NaTaO2 (space group R3m, no. 160) | SevenNet-l3i5 (machine-learned potential) | compression modulus 210 GPa
Y3TiO (space group Pm-3m, no. 221) | DFT (r2SCAN) | density 4.880 g/cm³ | average distance from each atom to its closest neighbor 2.614 Å | unit-cell parameter a 4.827 Å | average distance from the Ti site to its 12 nearest neighbors 3.413 Å
CdSnO3 (space group R-3c, no. 167) | DFT (r2SCAN) | average volume per atom 12.4 Å³/atom
CrNbO3 (space group R-3, no. 148) | DFT (PBEsol) | computed electronic band gap 0.00 eV
Ga3NAs2 (space group I-4m2, no. 119) | PBEsol+D3 | computed electronic band gap 0.00 eV
HfZr3STe7 (space group P3m1, no. 156), +0.8% biaxial strain in the (0001) plane | r2SCAN+D3(BJ) | average volume per atom 30.1 Å³/atom
PdPtB (space group Cm, no. 8) | r2SCAN+rVV10 (remark: doubtful: it includes the strain energy of another functional's geometry) | total-energy difference E − E(ordered Pmn21) 2.018 meV/atom
hexagonal LiO (space group P63/mmc, no. 194), -4.5% biaxial strain in the (10-10) plane | DFT (r2SCAN) (remark: doubtful) | hole effective mass (harmonic mean over directions) 1.798 mₑ
CdSnCl6 (space group P312) | MACE-MPA-0 (machine-learned potential) (remark: without LO-TO splitting) | highest-frequency Γ mode without LO–TO splitting 302 cm^-1
MgLiCuSnSTe3 (space group P1, no. 1) | DFT (r2SCAN) | optical absorption threshold at 10 per micron 1.515 eV | reflectance R at λ = 589 nm 23.57 % | real refractive index (589 nm) 2.651 | Im(ñ) at 589 nm 0.738 | real refractive index (193 nm) 1.793 | Im(ñ) at 193 nm 2.065
CdMg3Zn4Se8 (space group P3m1, no. 156) | PET-OMAD-S (machine-learned potential) | compression modulus 54 GPa
AgAuZnSiS4 (space group I-4, no. 82), +1% biaxial strain in the (001) plane | hybrid DFT (HSE06) (remark: doubtful) | hole effective mass (harmonic mean over directions) 1.023 mₑ